DFT results

* gallium(III) arsenide, Os replacing Ga, in its lowest form at each charge: HSE06 (+/0) donor level above the valence band 0.82 eV, dε(+1/0)/dP, referenced to the VBM -6 meV/GPa, pressure derivative of the (+1/0) level depth below the conduction-band minimum 123 meV/GPa